Computed values

Within DFT (PBEsol), Li2ZnSnS4 [I-42m] is found to have a conduction-band effective mass of 0.25 m0.

orthorhombic Ta3Cr [Immm] was studied in HISS, where its density of states within about 0.2 eV of the Fermi energy equals 0.624 states/eV per atom and its mean Fermi speed equals 5.181 10⁵ m/s.

Within DFT (PBEsol), cubic Laves phase TiCr2 (sheared by +2.25% between the [001] and [110] axes) is found to have a density of states within about 0.2 eV of the Fermi energy of 0.541 states/eV per atom, a strain energy per atom of 1.636 meV/atom and a shear stress τ of 1.843 GPa.

Within MACE-MPA-0 (machine-learned potential), rhombohedral Pb3Nb2O8 [R-3m] is found to have a ΔHf of -2.03 eV atom⁻¹.

Within r2SCAN meta-GGA, orthorhombic Ti2ZnGe3 [Amm2] (ε_biax = +2% in the (100) plane) is found to have a lowest zone-center optical phonon frequency (negative if imaginary) of 81.90 cm⁻¹.

rhombohedral CaLuTeSe [R3m] was studied in DFT (PBEsol), where its elastic stiffness constant C13 equals 45.62 GPa, its elastic stiffness constant C33 equals 94.08 GPa, its elastic stiffness constant C44 equals 52.42 GPa, its orientationally averaged unscreened plasma frequency equals 4.042 eV, its in-plane Drude plasma frequency equals 4.389 eV and its Drude plasma frequency for light polarized along c equals 3.238 eV.

Within PBEsol on HSE06 bands + SOC, rhombohedral GaAl3N4 [R-3m] (ε_biax = -3% in the (0001) plane) is found to have a directionally averaged electron mobility at 300 K of 466.0 cm² V⁻¹ s⁻¹, a mean electron mobility in the plane of strain at 300 K of 430.1 cm² V⁻¹ s⁻¹ and a μe at 300 K (⊥ strained plane) of 537.8 cm² V⁻¹ s⁻¹. When Al0.75Ga0.25N (alloy, P63mc) is measured, the electron mobility is 26 cm²/(V s) (film, 5.6e+18 carriers per cm³, n-type, Si-doped).

Within PET-MAD-S 1.6 (machine-learned potential), rhombohedral In5Ga2P3As4 [R3m] is found to have a ΔHf of -0.36 eV atom⁻¹.